Computed values

With PBE0, we obtain for monoclinic ordered Sn0.5Si0.5HfO4 [P2/m, no. 10] (on the lattice of SnGe2SiO8) a theoretical minimum direct band gap of 5.725 eV.
Calculations on tetragonal Ni2 Rh1 Ta1 [P4/mmm, no. 123] with WC yield a near-Fermi-level density of states (DOS, window half-width ≈ 0.2 eV) of 0.354 states/eV per atom and an avg. Fermi velocity vF of 2.522 10⁵ m/s.
Calculations on tetragonal Mg1 Ni1 [P4/mmm, no. 123] with PET-OMat-S (machine-learned potential) (remark: without LO-TO splitting) yield an ω_max(Γ) of 279 cm^-1.
Calculations on CdSn3Te4 [P4/mmm] with DFT-LDA (remark: without LO-TO splitting) yield an ω_max(Γ) of 116 cm^-1.
With GGA-PBEsol, we obtain for tetragonal K1 Li1 Mo1 Se4 [I-4, no. 82] an effective mass of electrons of 1.82 m_e.
With GGA-PBEsol, we obtain for triclinic Al2 Cd1 Se6 Zn2 [P1, no. 1] a total (electronic + ionic) dielectric constant of 9.7.
With GGA-PBEsol, we obtain for triclinic Ga2 S1 Se1 Te2 Zn1 [P1, no. 1] a volume of 25.8 Å3/atom.
Calculations on rhombohedral Ba2 O6 Pb1 Sn1 [R3, no. 146] with GGA-PBEsol yield an aggregate shear-wave velocity VS of 2.155 km/s and an elastic-constant Debye temperature TD of 282.5 K.
Calculations on tetragonal ordered Cd0.8Zn0.2O [I4, no. 79] with GGA-PBEsol yield a near-Fermi-level density of states (DOS, window half-width ≈ 0.2 eV) of 0.203 states/eV per atom, a modulus of rigidity (Hill average) of 47.34 GPa, an E_VRH of 127.8 GPa, an elastic stiffness constant C11 of 218.5 GPa, an elastic stiffness constant C12 of 120.1 GPa and an elastic stiffness constant C13 of 113.2 GPa.
With PET-MAD-S 1.6 (machine-learned potential), we obtain for Cu2Zn3 [R-3m] a K0 of 110 GPa.
With GGA-PBEsol, we obtain for cristobalite-type PNO [I2_12_12_1, no. 24] (remark: without LO-TO splitting) an ω_max(Γ) of 1252 cm^-1.
With HISS, we obtain for rhombohedral Fe1 Pd3 [R-3m, no. 166] a theoretical band gap of 0.00 eV. In the lab, Fe1 Pd3 (Pm-3m) shows a band gap of 0 eV (a metal, no gap).